According to PBEsol, Pt3Zn2Sb in P-3m1 has an enthalpy of formation of -0.32 eV/atom.